With DFT-r2SCAN, we obtain for the point defect Ca_Sr (site 1 of 2) in Sr3Zr2RuO9 [#123] (1 in 6) a density of states within about 0.4 eV of the Fermi level of 0.132 states/eV per atom, a spin polarisation near the Fermi level of -82.08 %, a net spin moment of the cell of 4.08 μB and a largest spin moment on one atom of 1.267 μB.
With DFT-r2SCAN, we obtain for Rh6Ni5 [#2] a density of states within about 0.4 eV of the Fermi level of 1.210 states/eV per atom, a spin polarisation near the Fermi level of -19.89 % and a largest spin moment on one atom of 0.971 μB.
Calculations on La2PtZn3Ga4 [#115] with DFT-PBEsol yield a density of states within about 0.4 eV of the Fermi level of 0.456 states/eV per atom.
Calculations on Pt2CuAl [P4/mmm] with HISS yield a density of states within about 0.4 eV of the Fermi level of 0.172 states/eV per atom.